Computed values

Task: estimate the r2SCAN+rVV10//rev-vdW-DF2 result for the bond-breaking step that turns adsorbed CH₂NH₂ into adsorbed CHNH₂ plus hydrogen adatom on Al/Ni-terminated NiAl(110) (remark: the same calculation in rev-vdW-DF2 missed its lab check).
Answer: transition-state energy relative to the adsorbed reactant 0.66 eV